Simulation summary

harmonic transition-state theory on RPBE//rev-vdW-DF2 gives CH3C(CH)CH2* dissociation into CH3CCH2* and CH* on the N/Ti-terminated TiN(100) surface a lg(k_fwd/s⁻¹) at 200 °C of -8.3, a lg(k_fwd/s⁻¹) at 300 °C of -4.6, a lg(k_fwd/s⁻¹) at 400 °C of -2.1 and a log10 of the site-normalized backward rate constant in s⁻¹ at unit coverages, 300 °C of 6.2.